Computed values

formula, symmetry, method, remark, hole eff. mass (directional harmonic avg.) [mₑ]
Rb4Li4TeSe3, I4mm, WC, doubtful, 0.877
Sr3Ga2O6, "I4/mmm, tetragonal", TASK, -, 1.121
Tl2LiYI6, "Fm-3m, cubic", WC, doubtful, 0.846
CsRbAlInO4, "P2/m, monoclinic", mTASK, doubtful, 1.122